{"compound": "wurtzite cadmium(II) sulfide", "system": "iridium-on-cadmium substitution (Ir_{Cd}), 1-in-18 replacement", "method": "DFT-r2SCAN", "substitution energy [eV]": 3.47}
{"compound": "ordered Mg0.2Hg0.4Zn0.4Se", "space_group": "I-4m2", "system": "calcium-on-magnesium substitution (Ca_{Mg}), 1-in-5 replacement", "method": "DFT-HSE06", "lattice constant a [Å]": 4.210, "lattice constant c [Å]": 29.91, "mean distance from the doped site to its 4 nearest neighbours [Å]": 2.799, "change in volume per atom [%]": 1.211}
{"compound": "Ir2PdY3", "space_group": "C2/m", "system": "cadmium-on-palladium substitution (Cd_{Pd}), 1-in-4 replacement", "method": "DFT-HSE06", "density of states within about 0.4 eV of the Fermi level [states/eV per atom]": 0.374}
{"compound": "CuGa5", "space_group": "I4/mcm", "system": "neutral gallium-site vacancy (V_{Ga}) (10-fold site), 24-atom cell, Cu-rich growth conditions", "method": "WC", "remark": "doubtful: it includes the strain energy of another functional's geometry", "formation energy [eV]": 0.01}
{"compound": "ordered Cd0.25Hg0.5Zn0.25S (11-20)", "space_group": "P3m1", "system": "10.1-Å-thick slab", "method": "r²SCAN+rVV10", "remark": "doubtful: it includes the strain energy of another functional's geometry", "surface energy [J/m2]": 0.41}
{"compound": "ordered CaCuAs0.5Sb0.5", "space_group": "P-6m2", "method": "DFT-r2SCAN", "remark": "doubtful: the average over energy may be far from the value at the Fermi level itself, and can even change the other way", "density of states within about 0.4 eV of the Fermi level [states/eV per atom]": 0.217}
{"compound": "Al2La6NO", "space_group": "Fm-3m", "system": "gallium-on-aluminum substitution (Ga_{Al}), 1-in-8 replacement", "method": "DFT-PBEsol", "density of states within about 0.4 eV of the Fermi level [states/eV per atom]": 0.587}
{"compound": "ZrPd2Cu", "space_group": "I4/mmm", "system": "(100) surface, 7.9 Å film", "method": "DFT-r2SCAN", "surface energy [J/m2]": 2.06}
{"compound": "Al2B2Co3 (100)", "space_group": "Cmmm", "system": "7.3-Å-thick slab", "method": "DFT-PBEsol", "magnetic moment [μB/atom]": 0.08}
{"compound": "AgCd (110)", "space_group": "Pm-3m", "system": "11.7-Å-thick slab", "method": "DFT-r2SCAN", "remark": "doubtful: the cells may differ in a second way, such as a distortion that only some of them made, so their differences needn't come from the stated change", "work function [eV]": 4.46}
{"compound": "GeNiV (110)", "space_group": "Pnma", "system": "9.3-Å-thick slab", "method": "DFT-HSE06", "remark": "doubtful: it includes the strain energy of another functional's geometry", "surface energy [J/m2]": 2.16}
{"compound": "Au2Gd2Sn", "space_group": "P4/mbm", "method": "DFT-r2SCAN", "theoretical band gap [eV]": 0.00}
{"compound": "SrCu2SnSb2", "space_group": "P-3m1", "system": "Te substituting for Sb, 1 in 8", "method": "BLYP", "remark": "doubtful: it includes the strain energy of another functional's geometry", "substitution energy [eV]": -0.31}
{"compound": "Y8SiTe3Se3", "space_group": "R-3m", "system": "neutral Se-on-Te antisite, 30-atom cell, from the pure elements", "method": "MACE-MPA-0 (machine-learned potential)", "formation energy [eV]": -0.77}
{"compound": "Mo2NbV5", "space_group": "I4/mmm", "system": "neutral vanadium-site vacancy (v_{V}) (next to 8 V), 32-atom host supercell", "method": "DFT-PBEsol", "density of states within about 0.4 eV of the Fermi level [states/eV per atom]": 1.255}
{"compound": "trinickel boride", "space_group": "Cmcm", "method": "DFT (LDA)", "remark": "doubtful: it includes the strain energy of another functional's geometry", "formation energy [eV/atom]": -0.27, "lab value": "Ni3B (orthorhombic, Pnma): formation enthalpy = -88.9 kJ/mol (298 K)"}
{"compound": "BeCu2SiSe4", "space_group": "Amm2", "method": "optPBE-vdW", "density of states within about 0.4 eV of the Fermi level [states/eV per atom]": 0.242}
{"compound": "Au6SnZn8", "space_group": "R-3", "system": "nickel-on-zinc substitution (Ni_{Zn}) (6-fold site), 1-in-16 replacement", "method": "DFT-r2SCAN", "density of states within about 0.4 eV of the Fermi level [states/eV per atom]": 0.304}
{"compound": "Pb2SSnTe2", "space_group": "P-3m1", "method": "DFT-r2SCAN", "theoretical widest gap near the Fermi level [eV]": 0.486, "theoretical gap between filled and empty levels [eV]": 0.486}
{"compound": "CoPTa4 (101)", "space_group": "P4/mcc", "system": "5.7-Å-thick slab", "method": "BEEF-vdW", "density of states within about 0.2 eV of the Fermi level [states/eV per atom]": 0.948}
{"compound": "Sc3Zr", "space_group": "P-6m2", "system": "(11-20) surface, 8.1 Å film", "method": "DFT-HSE06", "theoretical band gap [eV]": 0.00}
{"compound": "SbSc2Se (001)", "space_group": "Pnma", "system": "20.2-Å-thick slab", "method": "DFT-PBEsol", "density of states within about 0.2 eV of the Fermi level [states/eV per atom]": 0.689}
{"compound": "beta-LiSn (001)", "system": "4.3-Å-thick slab", "method": "optB88-vdW", "density of states within about 0.2 eV of the Fermi level [states/eV per atom]": 0.621}
{"compound": "ordered Si1.5Ge0.5C", "space_group": "Pmn2_1", "method": "v2-sregTM", "density of states within about 0.4 eV of the Fermi level [states/eV per atom]": 0.111}
{"compound": "CdHg2ZnTe4", "space_group": "P-42m, tetragonal", "system": "B at the Zn position, 1 in 4", "method": "DFT (LDA)", "remark": "doubtful: it includes the strain energy of another functional's geometry", "substitution energy [eV]": 2.70}
{"compound": "Se3V2", "space_group": "Cm", "system": "titanium-on-vanadium substitution (Ti_{V}) (site 2 of 3), 1-in-12 replacement", "method": "DFT-PBEsol", "remark": "doubtful: the cells may be in different spin or electronic states, so their differences needn't come from the stated change", "substitution energy [eV]": -1.39}
{"compound": "YLuSb2O8", "space_group": "C2", "method": "DFT-PBEsol", "bulk modulus [GPa]": 156}
{"compound": "As2BiCa4Mg2Sb", "space_group": "Cm", "method": "DFT-HSE06", "density [g/cm³]": 4.022, "mean distance to the nearest neighbour [Å]": 2.831, "lattice constant a [Å]": 16.61, "lattice constant b [Å]": 4.433, "lattice constant c [Å]": 7.734, "β of the conventional cell [°]": 90.26}
{"compound": "ordered HfSe0.5S1.5", "space_group": "Pm", "method": "HSE06+D3(BJ)", "theoretical band gap [eV]": 1.26}
{"compound": "corundum-type indium sesquioxide", "space_group": "R-3c", "method": "DFT-HSE06", "lattice constant a [Å]": 5.500, "lattice constant c [Å]": 14.59, "density [g/cm³]": 7.239, "mean distance to the nearest neighbour [Å]": 2.128, "shortest distance between two atoms [Å]": 2.128, "lab value": "a = 5.49, c = 14.52 Å (corundum type), density = 7.31 g/cm³ (rhombohedral)"}
{"compound": "Fe10O11", "space_group": "P-1", "system": "cobalt-on-iron substitution (Co_{Fe}) (site 3 of 5), 1-in-20 replacement", "method": "DFT-r2SCAN", "remark": "not the ground state", "density of states within about 0.4 eV of the Fermi level [states/eV per atom]": 0.321, "spin polarisation near the Fermi level [%]": -99.94, "net spin moment of the cell [μB]": 83, "largest spin moment on one atom [μB]": 3.797}
{"compound": "GaAl4PSb4", "space_group": "Cm", "system": "neutral Al-on-Sb antisite (next to 3 Al and 1 Ga), 30-atom cell", "method": "TASK", "remark": "doubtful: the moment doesn't fit the electron count, so bands are partly filled on this k-mesh", "net spin moment of the cell [μB]": 0.941, "largest spin moment on one atom [μB]": 0.088}